Computed values

Q: What does r2SCAN+U give for ZnMn$_2$SnO$_6$ [R3]?
A: The in-plane (ab) hole effective mass is 1.2 m_0 and the effective mass of holes in the c direction is 1.6 m_0.

Q: What does r2SCAN+rVV10 give for Na$_3$PmTb$_2$Se$_6$ [C2/m]?
A: The hole effective mass along b is 0.70 m_0, the m*$_h$,a is 0.71 m_0 and the hole effective mass perpendicular to the ab plane is 1.7 m_0.

Q: What does r2SCAN+U give for CaNi$_2$(P$_2$O$_7$)$_2$ [P1]?
A: The hole effective mass at 15° from [1$\bar{1}$1] is 6.7 m_0, the hole effective mass at 18° from [011] is 14 m_0 and the hole effective mass at 4° from [11$\bar{1}$] is 28 m_0.

Q: What does r2SCAN+rVV10 give for (C6H8N4)I2 [C2/m]?
A: The hole effective mass along b is 6.6 m_0, the hole effective mass at 16° from [101] is 8.5 m_0 and the valence-band hole effective mass at an angle of 20° to c is 13 m_0.

Q: What does r2SCAN give for RuAsP [P2/m]?
A: The hole effective mass at 5° from [10$\bar{1}$] is 0.18 m_0, the hole effective mass along b is 0.29 m_0 and the hole effective mass at 3° from [101] is 0.49 m_0.

Q: What does r2SCAN+U give for NaFe$_3$V$_3$O$_{12}$ [P1]?
A: The m*$_h$,a is 12 m_0.

Q: What does r2SCAN give for BiGaRh2S6 [P21/m]?
A: The hole mass 9° off the bc-plane normal is 0.70 m_0, the hole effective mass along b is 1.7 m_0 and the valence-band hole effective mass at an angle of 9° to c is 3.1 m_0.

Task: estimate the r2SCAN+U+rVV10 result for KNiRuCl$_6$ [P312].
Answer: in-plane (ab) hole effective mass 9.1 m_0 and effective mass of holes in the c direction 26 m_0

Q: What does r2SCAN+U give for mullite-type Bi$_2$Fe$_2$Al$_2$O$_9$?
A: The m*$_h$,a is 4.3 m_0, the hole effective mass along b is 5.4 m_0 and the effective mass of holes in the c direction is 13 m_0.

Q: What does r2SCAN+U give for LiCo$_2$O$_4$ [C2/c]?
A: The valence-band hole effective mass at an angle of 16° to c is 2.5 m_0, the hole effective mass along b is 2.7 m_0 and the hole mass 16° off the bc-plane normal is 7.3 m_0.

Q: What does r2SCAN give for La3NiInS7 [P63]?
A: The in-plane (ab) hole effective mass is 3.3 m_0 and the effective mass of holes in the c direction is 3.5 m_0.

Task: estimate the r2SCAN result for Ag2ZnF5 [Cc].
Answer: hole effective mass at 20° from [10$\bar{1}$] 6.1 m_0, hole effective mass along b 9.7 m_0 and hole effective mass at 8° from [101] 15 m_0

Task: estimate the r2SCAN+rVV10 result for InPaBr6 [C2/m].
Answer: hole mass 9° off the bc-plane normal 0.58 m_0, valence-band hole effective mass at an angle of 9° to c 0.86 m_0 and hole effective mass along b 19 m_0

Q: What does r2SCAN give for CaY$_2$O$_4$ [Cmcm]?
A: The effective mass of holes in the c direction is 0.73 m_0, the hole effective mass along b is 8.6 m_0 and the m*$_h$,a is 11 m_0.

Q: What does r2SCAN give for CsY(NH$_2$)$_4$ [C2/c]?
A: The hole effective mass along b is 3.3 m_0, the valence-band hole effective mass at an angle of 10° to the reciprocal axis c* is 3.7 m_0 and the hole effective mass m$_h$* at 10° from [100] is 6.1 m_0.

Task: estimate the r2SCAN result for NaSbTeO$_6$ [P$\bar{3}$1c].
Answer: in-plane (ab) hole effective mass 8.1 m_0 and effective mass of holes in the c direction 3.4 m_0

Task: estimate the r2SCAN+rVV10 result for KCeTe$_4$ [P4/nbm].
Answer: in-plane (ab) hole effective mass 1.1 m_0

Task: estimate the r2SCAN result for SrBiF$_7$ [P2$_1$/m].
Answer: hole effective mass along b 3.2 m_0, hole effective mass at 2° from [10$\bar{1}$] 6.6 m_0 and hole effective mass at 21° from [101] 13 m_0

Task: estimate the r2SCAN+rVV10 result for CdIn2Se4 [I-42m].
Answer: in-plane (ab) hole effective mass 0.67 m_0 and effective mass of holes in the c direction 1.0 m_0

Q: What does r2SCAN+rVV10 give for C$_{24}$H$_{16}$Cd$_2$N$_{18}$ [P$\bar{1}$]?
A: The hole effective mass at 17° from [101] is 16 m_0 and the hole effective mass at 5° from [10$\bar{1}$] is 27 m_0.

Q: What does r2SCAN+rVV10 give for UH12C8O6 [P-1]?
A: The hole effective mass at 24° from [11$\bar{1}$] is 0.79 m_0 and the hole effective mass m$_h$* at 7° from [100] is 3.6 m_0.

Task: estimate the r2SCAN+U result for YNi(SO4)(OH)3 [Pnma].
Answer: hole effective mass along b 4.4 m_0, effective mass of holes in the c direction 27 m_0 and m*$_h$,a 30 m_0

Q: What does r2SCAN give for Sr4Pd4O11 [Pm]?
A: The hole effective mass along b is 2.3 m_0, the hole effective mass at 4° from [10$\bar{1}$] is 2.8 m_0 and the hole effective mass at 5° from [101] is 5.1 m_0.

Q: What does r2SCAN+rVV10 give for C$_{10}$H$_9$NO$_4$ [P$\bar{1}$]?
A: The hole effective mass at 21° from [110] is 1.5 m_0, the valence-band hole effective mass at an angle of 6° to c is 2.8 m_0 and the hole effective mass at 15° from [1$\bar{1}$0] is 18 m_0.